First-principles data

According to SCAN+rVV10, Mn1 Ni1 Se2 (#115) (remark: doubtful: it relaxed to a cell whose proportions differ from the given one's by over 8%) has an E_f of -0.5 eV/atom. At the DFT-HSE06 level, K1 La1 O6 Ti2 (#44) shows an E_f of -3.2 eV/atom. According to DFT (LDA), Hf1 Pt1 Zn2 (#225) has an E_f of -0.5 eV/atom. At the DFT-PBEsol level, Co1 V1 (#221) shows an E_f of -0.1 eV/atom. According to DFT-PBEsol, MgSnO3 (P21/m) (remark: doubtful: it includes the strain energy of another functional's geometry) has an E_f of -1.8 eV/atom. According to MS-B86bl, Ca2 Se5 Si1 (#8) has an E_f of -1.1 eV/atom. According to DFT-PBEsol, MgAuP (P4/nmm) has an E_f of -0.3 eV/atom. According to PET-OMAD-S (machine-learned potential), Li6 Lu1 Sb4 Y1 (#12) has an E_f of -0.8 eV/atom. According to DFT (LDA), As1 B4 In3 P6 (#160) (remark: doubtful: it includes the strain energy of another functional's geometry) has an E_f of 0.1 eV/atom. According to DFT-r2SCAN, Ag1 Au1 La4 Mg6 (#42) has an E_f of -0.2 eV/atom. According to DFT-PBEsol, Bi1 Mg1 P1 Si1 (#24) has an E_f of -0.1 eV/atom. According to optPBE-vdW, Au1 In2 Pd2 Sb1 (#166) has an E_f of -0.3 eV/atom.